Calculated properties

## O-precovered Ru(0001) (0.25 ML, hcp sites, 2×2), C atom (bonded to 2 C and N) of intact adsorbed aniline, adsorbed at a surface density of 0.99 × 10¹⁴ per cm²
r2SCAN ΔSCF on r2SCAN+rVV10 geometries results
remark: not checked against measurements
core-level C 1s binding-energy shift (relative to C bonded to N and 2 C in gaseous aniline, after adding the adsorbate-free surface's work function): -0.69 eV
initial-state part of the C 1s shift (relative to C bonded to N and 2 C in gaseous aniline, after adding the adsorbate-free surface's work function): 1.37 eV
final-state (screening) part of the C 1s shift (relative to C bonded to N and 2 C in gaseous aniline, after adding the adsorbate-free surface's work function): -2.06 eV

## β-Si$_3$N$_4$(0001) slab terminated by 6.0 NH$_2$ and 6.0 NH per square nanometer of surface, C atom (bonded to 3 H and Al; one of 2 alike) of intact adsorbed AlHMe2, adsorbed at a surface density of 0.67 × 10¹⁴ per cm²
HSE06 ΔSCF on r2SCAN+rVV10 geometries results
remark: not checked against measurements
core-level C 1s binding-energy shift (relative to C bonded to 3 H and Al in gaseous AlHMe2): -2.52 eV

## hydroxylated α-Al$_2$O$_3$(0001) termination with 15.3 μ-OH/nm², C atom (in C8H10O2Ru; bonded to O and Ru; one of 2 alike) of the adsorbed product of the step Ru(dmbd)(CO)3 → Ru(dmbd)(CO)2* + CO (dmbd = 2,3-dimethylbutadiene), adsorbed at a surface density of 0.73 × 10¹⁴ per cm²
HSE06 ΔSCF on r2SCAN+rVV10 geometries results
remark: not checked against measurements; the product may have lower forms
core-level C 1s binding-energy shift (relative to C bonded to O and Ru in gaseous Ru(dmbd)(CO)3): -1.51 eV

## clean Ge(100)-p(2×2) with buckled dimers, C atom (in C3H9Si; bonded to 3 H and Si; one of 3 alike) of the adsorbed product of the step SiMe3(NMe2) → SiMe3* + NMe2*, adsorbed at a surface density of 0.78 × 10¹⁴ per cm²
HSE06 ΔSCF on r2SCAN+rVV10 geometries results
remark: not checked against measurements; the product may have lower forms
C 1s BE shift referenced to C attached to 3 H and one Si in TMSDMA vapor: -0.95 eV

## clean Mo(110), C atom (bonded to H and 2 C, and to 3 Mo of the surface; one of 2 alike) of intact adsorbed RuCp2, adsorbed at a surface density of 0.89 × 10¹⁴ per cm²
r2SCAN ΔSCF on r2SCAN+rVV10 geometries results
remark: not checked against measurements; partly dissociated, with a bond stretched by over 18%
C 1s CLS (reference: C bonded to H, 2 C and Ru in RuCp2 gas, adsorbate-free surface WF added): -0.86 eV
initial-state part of the C 1s shift (relative to C bonded to H, 2 C and Ru in gaseous RuCp2, after adding the adsorbate-free surface's work function): 1.75 eV
final-state (screening) part of the C 1s shift (relative to C bonded to H, 2 C and Ru in gaseous RuCp2, after adding the adsorbate-free surface's work function): -2.61 eV

## hydroxylated m-HfO$_2$($\bar{1}$11) with terminal and bridging OH coverages of 2.3 and 2.3 nm⁻², C atom (bonded to 3 H and C; one of 4 alike) of intact adsorbed SiH3(NiPr2), adsorbed at a surface density of 0.76 × 10¹⁴ per cm²
HSE06 ΔSCF on r2SCAN+rVV10 geometries results
remark: not checked against measurements
C 1s binding energy shift relative to C bonded to 3 H and C in gas-phase SiH$_3$(NiPr$_2$): -0.66 eV

## α-quartz SiO2(10-10) with 7.6 vicinal silanols per nm², C atom (in C3H9Si; bonded to 3 H and Si; one of 3 alike) of the adsorbed product of the step O-H* + SiMe3(NMe2) → O-SiMe3* + HNMe2, adsorbed at a surface density of 0.76 × 10¹⁴ per cm²
HSE06 ΔSCF on r2SCAN+rVV10 geometries results
remark: not checked against measurements; the product may have lower forms
C 1s BE shift referenced to C attached to 3 H and one Si in TMSDMA vapor: -0.18 eV

## (111) surface of iridium with 25% of its fcc hollows occupied by oxygen in a 2×2 superstructure, C atom (in C6H19N3Si; bonded to 3 H and N; one of 6 alike) of reacted SiH(NMe2)3 (rearranged), adsorbed at a surface density of 0.98 × 10¹⁴ per cm²
r2SCAN ΔSCF on r2SCAN+rVV10 geometries results
remark: not checked against measurements; other products may be lower
C 1s binding energy shift with respect to C bound to 3 H and one N in gaseous tris(dimethylamino)silane after addition of the adsorbate-free substrate's work function: 0.21 eV
initial-state part of the C 1s shift (relative to C bonded to 3 H and N in gaseous SiH(NMe2)3, after adding the adsorbate-free surface's work function): 2.48 eV
final-state (screening) part of the C 1s shift (relative to C bonded to 3 H and N in gaseous SiH(NMe2)3, after adding the adsorbate-free surface's work function): -2.27 eV

## bare amorphous InGaZnO$_4$ substrate, C atom (bonded to 3 H and N; one of 6 alike) of intact adsorbed ZrCp(NMe2)3, adsorbed at a surface density of 0.86 × 10¹⁴ per cm²
r2SCAN ΔSCF on r2SCAN+rVV10 geometries results
remark: not checked against measurements; one small patch, and a learned potential made the glass; at best metastable, as a reacted form is lower
C 1s core-level shift relative to C bonded to 3 H and N in gas-phase ZrCp(NMe2)3: 0.37 eV
initial-state part of the C 1s shift (relative to C bonded to 3 H and N in gaseous ZrCp(NMe2)3): 1.43 eV
final-state (screening) part of the C 1s shift (relative to C bonded to 3 H and N in gaseous ZrCp(NMe2)3): -1.06 eV

## bare Si(100), with buckled dimers (p(2×2)), C atom (bonded to 2 H, N and C; one of 2 alike) of intact adsorbed SiH3(NEt2), coverage 0.85 per nm²
HSE06 ΔSCF on r2SCAN+rVV10 geometries results
remark: not checked against measurements; at best metastable, as a reacted form is lower
core-level C 1s binding-energy shift (relative to C bonded to 2 H, N and C in gaseous SiH3(NEt2)): -0.41 eV

## cubic diamond (carbon), Mg$_{\mathrm{C}}$-C$_{\mathrm{i}}$ complex, charge -2, atom: C with 4 C at 1.33 to 1.52 Å, part of the defect
PBEsol ΔSCF on r2SCAN geometries results
remark: such values missed their lab check
ΔE$_B$(C 1s) relative to the perfect crystal: -2.64 eV

## clean W(110), C atom (in C2H4O; bonded to 3 H and C, and to W of the surface) of reacted acetic acid (split into C2H4O (on W) and O (on W)), adsorbed at a surface density of 0.88 × 10¹⁴ per cm²
PBEsol ΔSCF on r2SCAN+rVV10 geometries results
remark: not checked against measurements; other products may be lower
E$_B$(C 1s) + Φ(adsorbate-free surface) − E$_B$(C 1s, C bonded to 3 H and C in AcOH gas): -1.77 eV